| formula | symmetry | system | functional | result | expt. |
|---|---|---|---|---|---|
| Sr2PbTiO6 | I4/m | - | SevenNet-l3i5 (machine-learned potential) | ΔE (vs. P4/mmm phase) -52.13 meV/atom | - |
| zinc-blende GaN | - | +2.25% strain along [001], no Poisson relaxation | PBE0@PBE | calculated minimum direct band gap 3.176 eV | unstrained GaN (cubic, F-43m): band gap 3.3 eV |
| potassium bismuth zirconium oxide KBiZr₂O₆ | #225 | - | HSEsol | calculated band gap Eg 1.89 eV | - |
| zirconium titanium silicide ZrTi₃Si₄ | #6 | - | PET-OMat-S (machine-learned potential) | volume 15.7 Å³/atom | - |
| EuGe2-type CaSi2 | P-3m1 | - | PBEsol | formation energy -0.41 eV atom⁻¹ | CaSi2 (R-3m): formation enthalpy -151.04 kJ/mol |
| BaSrMn2O6 | P-6m2 | - | rSCAN | highest spin magnetic moment among all atomic sites 2.791 μB | - |
| Bi₃SbSTe₅ | #1 | under +1.5% shear between [010] and [100] | r2SCAN+D3(BJ) | calculated band gap Eg 0.47 eV | - |
| Pb₂Hg₂SSe₃ | #6 | - | PBE | CBM effective mass 0.14 m_e | - |